Simulation summary

Calculations on the reaction N-H* + AlBr3 → N-AlBr2* + HBr (first ligand exchange) on β-Si3N4(0001) surface with 6.0 NH2/nm² and 6.0 NH/nm² (1.50 nm² supercell) with transition-state theory on RPBE//r2SCAN+rVV10 (remark: r2SCAN+rVV10 missed its lab check on barriers; a higher saddle may lie on the way; the saddle may be that of another motion) yield a decadic logarithm of the unimolecular rate constant (s⁻¹) for reaction of the adsorbed complex at 100 °C of -5.2, a decadic logarithm of the unimolecular rate constant (s⁻¹) for reaction of the adsorbed complex at 200 °C of -1.2, a decadic logarithm of the unimolecular rate constant (s⁻¹) for reaction of the adsorbed complex at 300 °C of 1.4 and a decadic logarithm of the unimolecular rate constant (s⁻¹) for reaction of the adsorbed complex at 400 °C of 3.2.

Calculations on the ligand transfer Cl* + Hhfac → hfac* + HCl, which hands hfac to a top Ga atom (originally bonded to 3 N and 2 Cl) on GaN(0001) with Cl:Ga(top) = 3:4 (1.05 nm² surface cell) with transition-state theory on r2SCAN+rVV10 (remark: this method missed its lab check on barriers; a higher saddle may lie on the way; a lower path may exist; the polar slab has an unscreened field) yield a common logarithm of the elementary-step rate constant in s⁻¹ at 150 °C, referenced to the adsorbed state of -1.5, a common logarithm of the elementary-step rate constant in s⁻¹ at 250 °C, referenced to the adsorbed state of 1.0 and a common logarithm of the elementary-step rate constant in s⁻¹ at 350 °C, referenced to the adsorbed state of 2.8.

With transition-state theory on ωB97M-V//r2SCAN+rVV10, we obtain for the reaction O-VO(OiPr)2* + H2O → O-V(OH)2(OiPr)2* (addition across a double bond; following O-H* + VO(OiPr)3 → O-VO(OiPr)2* + iPrOH; the grafted V is bonded to one O of the surface) on α-cristobalite SiO2(101) with single silanols (one OH per surface Si) at 4.9 per nm² (1.63 nm² surface cell) (remark: not checked against measurements; a higher saddle may lie on the way) a log k (base 10, s⁻¹) referenced to the adsorbed state, T = 300 °C of 0.2 and a log k (base 10, s⁻¹) referenced to the adsorbed state, T = 400 °C of 1.9.

Calculations on the reaction H2O → OH* + H* (dissociative adsorption) on adsorbate-free InAs(110) (1.57 nm² surface cell) with transition-state theory on rev-vdW-DF2//r2SCAN+rVV10 (remark: r2SCAN+rVV10 missed its lab check on barriers) yield a log k (base 10, s⁻¹) referenced to the adsorbed state, T = 300 °C of 1.3 and a log k (base 10, s⁻¹) referenced to the adsorbed state, T = 400 °C of 3.0.

Calculations on the reaction NH2* → NH* + H* (decomposition of an adsorbed fragment; the group's H moves to a surface Ge atom that is three or more bonds from its site, and its N atom bonds to a surface Ge atom that is bonded to its site) at the two atoms of one dimer (Ge-NH2 and Ge-H) on otherwise clean germanium (001)-(2×1) surface (2.56 nm² surface cell) with transition-state theory on rev-vdW-DF2//r2SCAN+rVV10 (remark: r2SCAN+rVV10 missed its lab check on barriers) yield a log10 of the rate constant in s⁻¹ at 300 °C of -1.8, a log10 of the rate constant in s⁻¹ at 400 °C of 0.2 and a log10 of the rate constant in s⁻¹ at 500 °C of 1.8.

With transition-state theory on r2SCAN+rVV10, we obtain for the reaction TaCl5 → TaCl4* + Cl* (dissociative adsorption) on clean Cu(111) (0.88 nm² surface cell) (remark: this method missed its lab check on barriers) a log k (base 10, s⁻¹) referenced to the adsorbed state, T = 100 °C of 9.8, a log k (base 10, s⁻¹) referenced to the adsorbed state, T = 200 °C of 10.3, a log k (base 10, s⁻¹) referenced to the adsorbed state, T = 300 °C of 10.7 and a log k (base 10, s⁻¹) referenced to the adsorbed state, T = 400 °C of 11.0.

With transition-state theory on RPBE//r2SCAN+rVV10, we obtain for the reaction O-H* + O-AlMe(OiPr)* → (O)2Al(OiPr)* + CH4 (later ligand exchange; following O-H* + AlMe2(OiPr) → O-AlMe(OiPr)* + CH4; the grafted Al is bonded to one O and one OH of the surface) on hydroxylated hexagonal La2O3(0001) surface with 10.0 OH/nm² (1.20 nm² surface cell) (remark: r2SCAN+rVV10 missed its lab check on barriers; may be largely strain) a log10 of the rate constant in s⁻¹ at 100 °C of 0.6, a log10 of the rate constant in s⁻¹ at 200 °C of 3.2, a log10 of the rate constant in s⁻¹ at 300 °C of 4.9 and a log10 of the rate constant in s⁻¹ at 400 °C of 6.1.

Calculations on the reaction O-H* + W(NtBu)2(NMe2)2 → O-W(NtBu)2(NMe2)* + HNMe2 (first ligand exchange) on a-InGaZnO4 (6.9 OH/nm²) (1.16 nm² supercell) with transition-state theory on HSE06-D3(BJ)//r2SCAN+rVV10 (remark: r2SCAN+rVV10 missed its lab check on barriers; crowded by its periodic images; one patch of a glass that a learned potential made) yield a decadic logarithm of the unimolecular rate constant (s⁻¹) for reaction of the adsorbed complex at 100 °C of 10.6, a decadic logarithm of the unimolecular rate constant (s⁻¹) for reaction of the adsorbed complex at 200 °C of 10.9, a decadic logarithm of the unimolecular rate constant (s⁻¹) for reaction of the adsorbed complex at 300 °C of 11.0 and a decadic logarithm of the unimolecular rate constant (s⁻¹) for reaction of the adsorbed complex at 400 °C of 11.1.

Calculations on the reaction OH* + EtOH → OEt* + H2O (surface group's replacement) on hydroxylated rutile SnO2(110), with 4.7 terminal OH and 4.7 bridging OH per nm² (1.29 nm² cell) with transition-state theory on HSE06-D3(BJ)//r2SCAN+rVV10 (remark: not checked against measurements; a lower path may exist; sensitive to the slab's thickness) yield a log k (base 10, s⁻¹) referenced to the adsorbed state, T = 100 °C of 0.2, a log k (base 10, s⁻¹) referenced to the adsorbed state, T = 200 °C of 2.9, a log k (base 10, s⁻¹) referenced to the adsorbed state, T = 300 °C of 4.7 and a log k (base 10, s⁻¹) referenced to the adsorbed state, T = 400 °C of 5.9.

With transition-state theory on rev-vdW-DF2//r2SCAN+rVV10, we obtain for the reaction SbH* → Sb* + H* (decomposition of an adsorbed fragment; the group's H moves to a surface Si atom that is two bonds from its site) bridging the two atoms of one dimer (Si and Si) on otherwise clean Si0.5Ge0.5(001)-2×1, strained to the lattice of Si (−2.0%) (2.36 nm² cell) (remark: r2SCAN+rVV10 missed its lab check on barriers; one random arrangement of the alloy) a log10 of the rate constant in s⁻¹ at 400 °C of 10.6, a log10 of the rate constant in s⁻¹ at 600 °C of 11.1, a log10 of the rate constant in s⁻¹ at 800 °C of 11.4 and a log10 of the rate constant in s⁻¹ at 1000 °C of 11.6.

Calculations on the reaction PH2C(CH3)3(g) → PHC(CH3)3* + H* (dissociative adsorption) at two atoms of one trimer (bare As and bare As) on (111)B-oriented GaAs with a clean 2×2 surface (1.66 nm² surface cell) with transition-state theory on HSE06-D3(BJ)//r2SCAN+rVV10 (remark: r2SCAN+rVV10 missed its lab check on barriers) yield a log k (base 10, s⁻¹) referenced to the adsorbed state, T = 400 °C of -4.6, a log k (base 10, s⁻¹) referenced to the adsorbed state, T = 550 °C of -1.3 and a log k (base 10, s⁻¹) referenced to the adsorbed state, T = 700 °C of 0.9.

Calculations on the reaction F* + H* → HF(g) (recombinative desorption) at an adatom and the nearest rest atom (Ge-F and Sn-H) on otherwise clean germanium(111)-2×2 with adatoms (1.66 nm² surface cell) with transition-state theory on HSE06-D3(BJ)//r2SCAN+rVV10 (remark: r2SCAN+rVV10 missed its lab check on barriers) yield a log10 of the rate constant in s⁻¹ at 300 °C of 2.1, a log10 of the rate constant in s⁻¹ at 400 °C of 3.7 and a log10 of the rate constant in s⁻¹ at 500 °C of 5.0.

Calculations on the reaction O-H* + Fe(iPr-amd)2 → O-Fe(iPr-amd)* + HiPr-amd (first ligand exchange; iPr-amd = N,N'-diisopropylacetamidinato) on hydroxylated α-Al2O3(0001), with 15.3 bridging OH per nm² (1.37 nm² cell) with transition-state theory on HSE06-D3(BJ)//r2SCAN+rVV10 (remark: r2SCAN+rVV10 missed its lab check on barriers; crowded by its periodic images; the products lie above the transition state) yield a log k (base 10, s⁻¹) referenced to the adsorbed state, T = 100 °C of 9.6, a log k (base 10, s⁻¹) referenced to the adsorbed state, T = 200 °C of 10.3, a log k (base 10, s⁻¹) referenced to the adsorbed state, T = 300 °C of 10.7 and a log k (base 10, s⁻¹) referenced to the adsorbed state, T = 400 °C of 11.1.

Calculations on the reaction NH3 → NH2* + H* (dissociative adsorption) on bare wurtzite ZnO(10-10) (1.34 nm² cell) with transition-state theory on RPBE//r2SCAN+rVV10 (remark: r2SCAN+rVV10 missed its lab check on barriers) yield a decadic logarithm of the unimolecular rate constant (s⁻¹) for reaction of the adsorbed complex at 100 °C of 3.5, a decadic logarithm of the unimolecular rate constant (s⁻¹) for reaction of the adsorbed complex at 200 °C of 5.5, a decadic logarithm of the unimolecular rate constant (s⁻¹) for reaction of the adsorbed complex at 300 °C of 6.8 and a decadic logarithm of the unimolecular rate constant (s⁻¹) for reaction of the adsorbed complex at 400 °C of 7.8.

Calculations on the reaction Bi (adatom) + Si (top layer) → Bi (top layer) + Si (adatom) (an adatom's exchange into the top layer) on 2×1-reconstructed clean Si(001) surface at −1.5% biaxial in-plane strain (2.29 nm² surface cell) with transition-state theory on rev-vdW-DF2//r2SCAN+rVV10 (remark: not checked against measurements; a structure isn't fully relaxed; its electronic state is in doubt; may be too high, as neighbouring dimers tilt alike at a saddle) yield a log10 of the rate constant in s⁻¹ at 400 °C of 4.6, a log10 of the rate constant in s⁻¹ at 600 °C of 6.6, a log10 of the rate constant in s⁻¹ at 800 °C of 7.8 and a log10 of the rate constant in s⁻¹ at 1000 °C of 8.7.

Calculations on the reaction SnH3* + H* → SnH2* + H2(g) (elimination from an adsorbed fragment; the group's H leaves with the other site's H) at two bonded surface atoms (Si-SnH3 and Si-H) on otherwise saturated H/Si(110) surface (1.25 nm² supercell) with transition-state theory on rev-vdW-DF2//r2SCAN+rVV10 (remark: not checked against measurements) yield a log₁₀(k/s⁻¹) for barrier crossing at 400 °C of 0.8, a log₁₀(k/s⁻¹) for barrier crossing at 600 °C of 3.7, a log₁₀(k/s⁻¹) for barrier crossing at 800 °C of 5.5 and a log₁₀(k/s⁻¹) for barrier crossing at 1000 °C of 6.8.